First-principles data

formula  space group  system  theory  remark  result
an isolated pair of neutral O and Te atoms  -  lowest electronic state found, relative to the separate atoms  scalar-relativistic MP2  not checked against measurements  interaction energy (0.2 Å apart) 7706.0 eV; interaction energy (0.25 Å apart) 4750.8 eV; interaction energy (0.3 Å apart) 3125.4 eV; interaction energy (0.35 Å apart) 2177.2 eV; interaction energy (0.4 Å apart) 1573.5 eV; interaction energy (0.45 Å apart) 1151.2 eV
loss of one Zn atom from Zn(O2CH) to give O2CH in the gas phase  -  -  B2GP-PLYP-D3(BJ)//ωB97X-D3(BJ)  not checked against measurements  bond dissociation energy at 0 K 2.31 eV
gas-phase protolysis RhCp(CO)2 + HCl → RhCl(CO)2 + CpH  -  -  ωB97X-D3(BJ)  -  reaction entropy at 298 K and 1 bar 35.4 J/(mol K); zero-point contribution to the reaction enthalpy 7.2 kJ/mol
a-In–Ga–Zn–O with cation ratio In:Ga:Zn = 3:1:1  -  O atom (bonded to 3 In; 3.13 Å from the defect) at an O vacancy holding one H (charge +1; as H on metal; the missing O was bonded to 3 In and 1 Ga; nearest metals Ga at 1.7 Å, In at 2.3 Å, In at 2.6 Å, In at 2.7 Å and In at 3.3 Å)  r²SCAN  not checked against measurements; a learned potential made the glass; without the cell's charged background, about 0.2 eV higher per unit of positive charge; with the core hole its sign may differ  initial-state O 1s binding-energy shift (relative to its element's mean in the defect-free film) -0.48 eV; initial-state O 1s binding-energy shift (relative to the same atom without the defect) -0.04 eV
aqueous complexation reaction [In(NH3)(H2O)5]3+ + NH3 = [In(NH3)2(H2O)4]3+ + H2O  -  -  ωB97M-V/SMD//B3LYP-D4 with no outer waters  this method missed its lab check; the method's mean absolute error on like measurements is 8.1 log units  log10 of the binding constant at 25 °C 6.1; standard Gibbs energy of reaction at 25 °C -34.9 kJ/mol
O loss from OsOF2⁺ to give OsF2⁺ in the gas phase  -  -  ωB97M-V//ωB97X-D3(BJ)  not checked against measurements  dissociation energy at 0 K 5.53 eV
HBr adsorbate on the silicon-terminated (111) face of TiSi2 in the C54 structure  -  -  optB88-vdW//rev-vdW-DF2  the same calculation in rev-vdW-DF2 missed its lab check on binding energies  harmonic free energy of adsorption at 10 Pa (200 °C) 0.71 eV; harmonic free energy of adsorption at 10 Pa (300 °C) 0.91 eV; harmonic free energy of adsorption at 10 Pa (400 °C) 1.12 eV
wurtzite Al0.67Sc0.33N(0001) capacitor with short-circuited Mo(110) electrodes  -  8 cation planes thick, ordered alloy with zigzag chains of the rarer cation, bcc Mo strained to fit the film, abrupt single-domain model, with 1 N added for each outermost cation at its top interface  PBEsol on r2SCAN+rVV10 geometries  not checked against measurements; an electrode reconstructed; such voltages were far off in lab checks, mostly with the wrong sign  built-in voltage (top electron barrier minus bottom, at zero displacement field) 0.81 V
RuH(PF2) adsorbed on Ru(0001)  -  -  rev-vdW-DF2  -  net Bader charge on the adsorbate -0.33 e; work function change on adsorption (one adsorbate per 1.02 nm²) 0.03 eV; highest harmonic wavenumber of the adsorbate 1373 cm-1
hydroxylated (0001)-oriented wurtzite ZnO surface with 5.6 × 10¹⁴ bridging OH/cm²  -  band of the bend of OH bonded to Mo and Zn (the lower in wavenumber of 2 such; one mode per cell) at the reacting site after the step O-H* + MoO2Cl2 → O-MoO2Cl* + HCl, 1.1 nm² surface cell  r2SCAN+rVV10  the slab has an unscreened polarization field; the product may have lower forms  share of the named motion in the band 75 %
diamond cubic elemental silicon  Fd-3m  Si vacancy, spin-polarized, total moment 1 μB at charge state +1 and 0 μB at charge state 0  r²SCAN  the spin is unsure; a lower electronic state was found; the carrier changes its orbital on the way; may be wrong, to judge by measurements; from an extrapolated curve; such barriers missed their lab check, and real ones can be far lower  classical capture barrier from the configuration-coordinate curves (hole capture at charge 0) 0.05 eV; Marcus capture barrier (hole capture at charge 0) 0.05 eV
an isolated pair of neutral P and Cd atoms  -  lowest electronic state found, head-on collision, by centre-of-mass energy  scalar-relativistic Hartree-Fock  not checked against measurements  distance of closest approach (at 1000 eV) 0.552 Å; distance of closest approach (at 3000 eV) 0.3752 Å
amorphous InGaZnO4 with a low mass density of 5.53 g cm⁻³  -  hydroxyl's H at interstitial H (charge +1)  HSE06 on r2SCAN geometries  such values missed their lab check, which had only other elements; a learned potential made the glass; some sites aren't minima in HSE06; some sites include a lasting rearrangement of the glass  size of the quadrupole coupling C_Q of ²H (mean over the 5 sites where its O is bonded to 2 In and 1 Zn) 0.247 MHz; size of the quadrupole coupling C_Q of ²H (mean over the 3 sites where its O is bonded to 3 In) 0.256 MHz; size of the quadrupole coupling C_Q of ²H (mean over the 4 sites where its O is bonded to 1 In and 1 Ga) 0.236 MHz; size of the quadrupole coupling C_Q of ²H (mean over the 3 sites where its O is bonded to 1 In, 1 Ga and 1 Zn) 0.238 MHz
RuAl  Pm-3m  free-standing 0.57 nm diameter [111] nanowire, 10 atoms per repeat, as Al5Ru5  r²SCAN  magnetic here, unlike the bulk, perhaps spuriously; a lower magnetic state may have been missed  density of states at the Fermi level 0.423 states/(eV atom)
the reaction NH3* → NH2* + H* on Ir(111) precovered with 1.2 (MeCp) per nm²  -  1.61 nm² cell  r2SCAN+rVV10//rev-vdW-DF2  the same calculation in rev-vdW-DF2 missed its lab check on clean surfaces' barriers  activation barrier from the adsorbed reactant 1.33 eV; reverse activation barrier from the separately adsorbed products 1.02 eV
gas-phase dissociation Ga(CH2Ph)Cl2 → Ga(CH2Ph)Cl + Cl  -  -  ωB97M-V//ωB97X-D3(BJ)  not checked against measurements  bond dissociation energy at 0 K 4.28 eV
rutile cell of 8 TiO2 formula units in which germanium replaces 6 of the titanium atoms  -  one special quasirandom structure, stress-free, Imm2 symmetry, parent rutile axes with a ≤ b  r2SCAN+rVV10  this method missed its lab check; undoped rutile TiO2 comes out much too soft  soft-mode frequency along a 66 cm-1; soft-mode frequency along b 66 cm-1; soft-mode frequency along c 432 cm-1; soft-mode share of the ionic permittivity along a 0.49; soft-mode share of the ionic permittivity along b 0.49; soft-mode share of the ionic permittivity along c 0.87
gaseous cyclo[CH2CH2CH2CH2CH2CH2CHCH]  -  -  PBE0-D3(BJ)  -  dipole moment 0.42 D; HOMO energy -6.84 eV; theoretical HOMO-LUMO gap 6.67 eV; zero-point energy 536.9 kJ/mol; standard entropy at 298 K 362 J/(mol K)
Ga_Al near the a-Al2O3/a-InGaZn4O7 interface  -  d = 0.1 Å from interface 1 into a-InGaZn4O7, local coordination 5 × O  HSE06  one site in one model  net spin moment (charge state 0) 0.00 μB; length of the Ga atom's shortest bond, to O (charge state 0) 1.832 Å; intrinsic atomic orbital (IAO) charge of the Ga atom (charge state 0) 1.09 e
short-circuited CoAl(001)/AlN(0001)/CoAl(001) capacitor with a wurtzite film and Co-terminated electrodes  -  8 cation layers thick, CsCl-type CoAl strained to match the film, abrupt interfaces, single domain  r2SCAN+rVV10  the same calculation in HSE06 missed its lab check  electron barrier (interface that the polarization points away from) 3.12 eV; electron barrier (interface that the polarization points toward) 2.50 eV; hole barrier (interface that the polarization points away from) 1.79 eV; hole barrier (interface that the polarization points toward) 2.41 eV
4H-carborundum  P63mc  S-for-C substitution, C(h) site, total magnetization 0 μ_B (q = +2) and 1 μ_B (q = +1)  DD-r2SCAN  -  mass-weighted displacement ΔQ between the charge states (+2/+1) 1.38 amu^½ Å; largest displacement of an atom between the charge states (+2/+1) 0.22 Å
conversion of surface-bound Al(CH3)3 and RhF6 into surface-bound Al(CH3)3F and RhF5 on Rh(111)  -  -  harmonic transition-state theory on rev-vdW-DF2  this method missed its lab check on barriers; a lower minimum lies just before the saddle; only an estimate, as no saddle converged; further bonds break past the saddle  log10 of the forward rate constant in s⁻¹ (200 °C, per site at unit coverages) 13.0; log10 of the forward rate constant in s⁻¹ (300 °C, per site at unit coverages) 13.1; log10 of the forward rate constant in s⁻¹ (400 °C, per site at unit coverages) 13.1
Pca2₁ Hf0.5Zr0.5O2 with Al on 12.5% and W on 6.25% of the cation sites  -  fully relaxed Hf13Zr13Al4W2O64 supercell, one special quasi-random structure  PBEsol  not checked against measurements  lattice constant a 5.260 Å; lattice constant b 4.982 Å; lattice constant c 5.024 Å
gas-phase dipolar dissociation e⁻ + GeH2Cl → GeH2⁺ (ion–neutral complex) + Cl⁻ + e⁻  -  -  ωB97M-V//ωB97X-D3(BJ)  not checked against measurements  thermochemical threshold energy at 0 K 8.13 eV
rock-salt yttrium monotelluride  -  crystal structure from r2SCAN  LAK + Boltzmann transport with a constant mean free path  the same calculation in r2SCAN missed its lab check; without dispersion, so weakly bound layers or chains may lie too far apart; the lattice has imaginary phonons at 295 K in one or more functionals  apparent carrier density from the size of the mean Hall coefficient at 295 K 2.15 ×10²² cm⁻³; Hall mobility at 295 K per nm of mean free path 2.39 cm²/(V s)
a regular Al-O bond near the interface of amorphous Al2O3 on amorphous InGaZnO4  -  0.3 Å into the amorphous InGaZnO4 from interface 1, total charge 0, reaction: among the atoms of Al-O + H2, a step that breaks In-O, Zn-O, Zn-O and H-H and forms Zn-O, Zn-H, Zn-O and O-H  RPBE  one path at one site in one model; not checked against measurements  energy of the initial state relative to the neutral site alone and H2 in the gas 0.84 eV; energy of the final state relative to the neutral site alone and H2 in the gas 1.67 eV
one Y atom on a free-standing graphene monolayer with a divacancy and 4 substitutional O at its rim  -  -  RPBE on r2SCAN+rVV10 geometries  the same calculation in r2SCAN+rVV10 missed its lab check  binding energy (at its deepest site, against the free atom, positive if bound) 3.99 eV; energy relative to the free atom (at the transition state for passing through) -2.08 eV; energy relative to an adatom on the pristine sheet (at its deepest site) -3.04 eV; energy relative to an adatom on the pristine sheet (at the transition state for passing through) -1.13 eV
adsorbed SiH2SiH2 on Co/Si-terminated CoSi2(110)  -  -  rev-vdW-DF2  -  net Bader charge on the adsorbate -0.04 e; work function change on adsorption (one adsorbate per 1.21 nm²) -0.25 eV; highest harmonic wavenumber of the adsorbate 2108 cm-1
gaseous NH2I  -  -  PBE0-D3(BJ)  -  N-H distance (centre to ligand) 1.016 Å; N-I distance (centre to ligand) 2.058 Å; intrinsic atomic orbital charge on the central N -0.82 e; Bader charge on the central N -1.01 e
one Y atom on free-standing monolayer 1H-TaS2 with one Ta vacancy  -  at the transition state for passing through  rev-vdW-DF2  -  distance from the sheet's mid-plane 2.36 Å; Bader charge of Y 1.86 e; Hirshfeld moment of Y 0.00 μB; net spin moment 0 μB; shortest Y-S distance 2.48 Å; deformation energy of the sheet 1.15 eV
the gas-phase dissociation BEt2⁻ → BEt + C2H5⁻  -  -  ωB97M-V//ωB97X-D3(BJ)  not checked against measurements  dissociation energy at 0 K 3.52 eV
bare W(110)  -  MoCl5 adsorbed on a full inhibitor layer of diethyl sulfide (bound by Et2S → C2H5S* + C2H5*; 2.7 per nm²), 1.48 nm² cell, gas at 10 Pa  transition-state theory on optB88-vdW//r2SCAN+rVV10  not checked against measurements; the inhibitors move aside, over an unknown barrier; with estimated vibrations  log10 of the equilibrium fractional coverage by the intact molecule, ignoring reactions (400 °C) 0.0